Calculated properties

DFT (r2SCAN) predicts that monoclinic La2Ni3PdAu3 [Cm, No. 8] (remark: doubtful: the cell and its end members may not have kept one structure) has a mixing energy relative to La2Ni3Pd4 and La2Ni3Au4 in the Fmmm structure of -10.30 meV/atom.